formula, system, functional, remark, Ir 4f7/2 core-electron binding energy (CEBE) from EF on a scale anchored to one measured line [eV], iridium 4f7/2 core-electron binding energy shift (ΔCEBE) from the same level in the substrate [eV]
Ir(111)-(2×2) with 0.25 ML of O in fcc sites, "surface Ir atom (bonded to H, O and 9 Ir; 1.2 Å below the adsorbate-free surface's top heavy atom; one of 2 alike) beside reacted trisilylamine (split into H4NSi3 (on Ir and O) and 5 × H (on Ir)), at a coverage of 0.98/nm²", RPBE ΔSCF on r2SCAN+rVV10 geometries, "its lab check passed, but had no case like this; other products may be lower", 60.71, -0.10